{"formula": "monoclinic HfO2", "sg": "P21/c", "case": "Sr_{Hf}–W_{Hf} complex, charge -1, spin 1/2, about C1 symmetry, nucleus: Hf with 7 O at 2.03 to 2.24 Å, 3.55 Å from the atom with the most spin", "xc": "PBEsol on HSE06 geometries", "remark": "hardly checked against measurements for such a metal; the isotropic part lacks core polarization", "¹⁷⁷Hf Fermi contact hyperfine interaction [MHz]": 6.35, "¹⁷⁷Hf dipolar HFC A_dip (A∥ = A_iso + 2A_dip) [MHz]": 0.43}